{"formula": "the gas-phase protolysis Rh(cod)Cp + HCl → Rh(cod)Cl + CpH", "case": "cod: 1,5-cyclooctadiene", "xc": "transition-state theory with Eckart tunneling on ωB97M-V//ωB97X-D3(BJ)", "remark": "this method missed its lab check on rates", "log10 of the reaction efficiency k/k_coll at 100 °C in the high-pressure limit": -16.4, "log10 of the reaction efficiency k/k_coll at 200 °C in the high-pressure limit": -13.9, "log10 of the reaction efficiency k/k_coll at 300 °C in the high-pressure limit": -12.3, "log10 of the reaction efficiency k/k_coll at 400 °C in the high-pressure limit": -11.1}
{"formula": "W (110), bare", "case": "reaction nPrCOOH → C4H7O* + O* + H* (in which further bonds part too; nPrCOOH = butanoic acid), at a gas pressure of 10 Pa, in a 1.13 nm² simulation cell", "xc": "transition-state theory on optB88-vdW//r²SCAN+rVV10", "remark": "r2SCAN+rVV10 missed its lab check on sticking probabilities; with estimated vibrations", "log10 of the reactive sticking coefficient at 250 °C": 0.0}
{"formula": "the gas-phase abstraction Ir(EtCp)(chd) + CH3 → Ir(cyclo[C(CH2CH2)CHCHCHCH])(chd) + CH4", "case": "chd: 1,3-cyclohexadiene", "xc": "transition-state theory with Eckart tunneling on ωB97M-V//ωB97X-D3(BJ)", "remark": "not checked against measurements", "log10 of the reaction efficiency k/k_coll at 100 °C in the high-pressure limit": -11.3, "log10 of the reaction efficiency k/k_coll at 200 °C in the high-pressure limit": -10.0, "log10 of the reaction efficiency k/k_coll at 300 °C in the high-pressure limit": -9.1, "log10 of the reaction efficiency k/k_coll at 400 °C in the high-pressure limit": -8.4}
{"formula": "gas-phase abstraction pathway from TiF4 + SiH3 to TiF3 + SiH3F", "xc": "transition-state theory with Eckart tunneling on ωB97M-V//ωB97X-D3(BJ)", "remark": "not checked against measurements", "log10 of the reaction efficiency k/k_coll at 100 °C in the high-pressure limit": -6.9, "log10 of the reaction efficiency k/k_coll at 200 °C in the high-pressure limit": -6.1, "log10 of the reaction efficiency k/k_coll at 300 °C in the high-pressure limit": -5.6, "log10 of the reaction efficiency k/k_coll at 400 °C in the high-pressure limit": -5.2}
{"formula": "ligand redistribution MoCl5(g) + SiH(CH3)3(g) → MoHCl4(g) + SiCl(CH3)3(g)", "xc": "transition-state theory with Eckart tunneling on ωB97M-V//ωB97X-D3(BJ)", "remark": "not checked against measurements", "log10 of the reaction efficiency k/k_coll at 100 °C in the high-pressure limit": -7.7, "log10 of the reaction efficiency k/k_coll at 200 °C in the high-pressure limit": -7.3, "log10 of the reaction efficiency k/k_coll at 300 °C in the high-pressure limit": -7.0, "log10 of the reaction efficiency k/k_coll at 400 °C in the high-pressure limit": -6.8}
{"formula": "the gas-phase reaction HfCp2Cl2 + HOSiH2OSiH2OH → Hf(OSiH2OSiH2OH)CpCl2 + CpH", "case": "path: direct proton transfer from the second OH; second reactant: a molecular model of a pair of neighbouring silanols; surface modeled: silica", "xc": "transition-state theory with Eckart tunneling on ωB97M-V//ωB97X-D3(BJ)", "remark": "not checked against measurements; part of the path wasn't followed, so the barrier may be higher; a far lower saddle may exist", "log10 of the reaction efficiency k/k_coll at 100 °C in the high-pressure limit": -13.2, "log10 of the reaction efficiency k/k_coll at 200 °C in the high-pressure limit": -12.2, "log10 of the reaction efficiency k/k_coll at 300 °C in the high-pressure limit": -11.5, "log10 of the reaction efficiency k/k_coll at 400 °C in the high-pressure limit": -10.9}
{"formula": "amorphous SiO2 with 4.1 OH/nm²", "case": "reaction O-H* + MoCl5 → O-MoCl4* + HCl at a full inhibitor layer of tris(dimethylamino)(methyl)silane (bound by SiMe(NMe2)3 + H* → SiC5H15N2* + C2H7N; 1.4 per nm²), at a gas pressure of 10 Pa, in a 1.45 nm² simulation cell", "xc": "transition-state theory on rev-vdW-DF2//r²SCAN+rVV10", "remark": "not checked against measurements; from a constrained structure, not a true saddle; one patch of a glass that a learned potential made; the slab has a lower form; with estimated vibrations", "log10 of the reactive sticking coefficient at 400 °C": -4.9}
{"formula": "gas-phase abstraction pathway from SiH2(CH3)2 + OH to SiH2(CH2)(CH3) + H2O", "xc": "transition-state theory with Eckart tunneling on ωB97M-V//ωB97X-D3(BJ)", "log10 of the reaction efficiency k/k_coll at 100 °C in the high-pressure limit": -3.6, "log10 of the reaction efficiency k/k_coll at 200 °C in the high-pressure limit": -3.5, "log10 of the reaction efficiency k/k_coll at 300 °C in the high-pressure limit": -3.4, "log10 of the reaction efficiency k/k_coll at 400 °C in the high-pressure limit": -3.3}
{"formula": "ligand redistribution SiCl(CH3)3(g) + Si2H6(g) → SiH(CH3)3(g) + SiH3SiH2Cl(g)", "xc": "transition-state theory with Eckart tunneling on ωB97M-V//ωB97X-D3(BJ)", "remark": "not checked against measurements", "log10 of the reaction efficiency k/k_coll at 100 °C in the high-pressure limit": -30.5, "log10 of the reaction efficiency k/k_coll at 200 °C in the high-pressure limit": -25.1, "log10 of the reaction efficiency k/k_coll at 300 °C in the high-pressure limit": -21.6, "log10 of the reaction efficiency k/k_coll at 400 °C in the high-pressure limit": -19.1}
{"formula": "bare Mo(110)", "case": "reaction Mo(C6H6)2 → C12H11Mo* + H* (by C-H scission) at a full inhibitor layer of bis(dimethylamino)dimethylsilane (bound by SiMe2(NMe2)2 → SiC6H17N2* + ½ H2; 2.0 per nm²), less one molecule per cell,, 1.54 nm² cell, gas at 10 Pa", "xc": "transition-state theory on r²SCAN+rVV10", "remark": "not checked against measurements; a structure isn't fully relaxed; an unconfirmed saddle; its electronic state is in doubt; the inhibitors move aside, over an unknown barrier; with estimated vibrations", "log10 of the reactive sticking coefficient at 250 °C": 0.0}
{"formula": "Cu2O(100) with 5.6 bridging OH per nm² (a model of copper's native oxide)", "case": "reaction C3H9OSi* + H2O → C3H10OSi + OH* at a full inhibitor layer of (dimethylamino)trimethylsilane (bound by SiMe3(NMe2) + H* → SiC3H9* + C2H7N; 2.8 per nm²), 1.43 nm² cell, gas at 10 Pa", "xc": "transition-state theory on HSE06-D3(BJ)//r²SCAN+rVV10", "remark": "r2SCAN+rVV10 missed its lab check on layers' densities and losses; no saddle was found", "log10 of the reactive sticking coefficient at 250 °C": -10.9}
{"formula": "monoclinic ZrO2(-111), hydroxylated (4.5 bridging OH per nm²)", "case": "reaction O-H* + Zr(NMe2)4 → O-Zr(NMe2)3* + HNMe2 (Zr(NMe2)4 = tetrakis(dimethylamido)zirconium) at a full inhibitor layer of (dimethylamino)trimethylsilane (bound by SiMe3(NMe2) + H* → SiC3H9* + C2H7N; 3.0 per nm²), at a gas pressure of 10 Pa, in a 1.33 nm² simulation cell", "xc": "transition-state theory on HSE06-D3(BJ)//r²SCAN+rVV10", "remark": "not checked against measurements; a higher saddle may lie on the way; no saddle was found; the products lie above the transition state; with estimated vibrations", "log10 of the reactive sticking coefficient at 250 °C": -39.8}